Simulation summary

* MoRhCo6 (P4/mmm, No. 123): PET-OMat-S (machine-learned potential) (remark: without LO-TO splitting) highest-frequency Γ mode without LO–TO splitting 222 1/cm
* Nb5Cu3 (P4/mmm, No. 123): PET-OMAD-S (machine-learned potential) (remark: without LO-TO splitting) highest-frequency Γ mode without LO–TO splitting 244 1/cm
* PbIrF6 (R-3): SevenNet-l3i5 (machine-learned potential) (remark: doubtful: it relaxed to a cell whose proportions differ from the given one's by over 8%; without LO-TO splitting) highest-frequency Γ mode without LO–TO splitting 600 1/cm
* Pb2HfS4 (Pbam, No. 55): PET-OMAD-S (machine-learned potential) (remark: without LO-TO splitting) highest-frequency Γ mode without LO–TO splitting 313 1/cm
* B1 neptunium monosulfide, +2.4% biaxial strain in the (001) plane: DFT (PBEsol) (remark: without LO-TO splitting) highest-frequency Γ mode without LO–TO splitting 313 1/cm
* Ta4RuCo4Ni (P4/mmm): PET-OMat-S (machine-learned potential) (remark: without LO-TO splitting) highest-frequency Γ mode without LO–TO splitting 208 1/cm
* zinc indium selenide (P-42m, No. 111): HSE06 hybrid DFT (remark: without LO-TO splitting) highest-frequency Γ mode without LO–TO splitting 216 1/cm
* Co2Ni3 (I4/mmm): DFT (PBEsol) (remark: without LO-TO splitting) highest-frequency Γ mode without LO–TO splitting 293 1/cm
* Ta11Mn (Cmmm): MACE-MPA-0 (machine-learned potential) (remark: without LO-TO splitting) highest-frequency Γ mode without LO–TO splitting 186 1/cm
* Hf3Pd5 (P4/mmm, No. 123): BEEF-vdW (remark: without LO-TO splitting) highest-frequency Γ mode without LO–TO splitting 176 1/cm
* Ba4NiNbO8 (Cmmm, No. 65): SevenNet-0 (machine-learned potential) (remark: without LO-TO splitting) highest-frequency Γ mode without LO–TO splitting 685 1/cm
* FeCo3Pt3 (R3m, No. 160): MACE-MPA-0 (machine-learned potential) (remark: without LO-TO splitting) highest-frequency Γ mode without LO–TO splitting 237 1/cm
* Ga5P4As (R-3m, No. 166): MACE-MPA-0 (machine-learned potential) (remark: without LO-TO splitting) highest-frequency Γ mode without LO–TO splitting 216 1/cm
* MnCo4Ga3 (Pmmm, No. 47): PET-OMat-S (machine-learned potential) (remark: without LO-TO splitting) highest-frequency Γ mode without LO–TO splitting 279 1/cm
* Mo4S3 (R-3m, No. 166): rev-vdW-DF2 (remark: without LO-TO splitting) highest-frequency Γ mode without LO–TO splitting 364 1/cm
* Cr4N (Pm-3m, No. 221): SevenNet-0 (machine-learned potential) (remark: without LO-TO splitting) highest-frequency Γ mode without LO–TO splitting 600 1/cm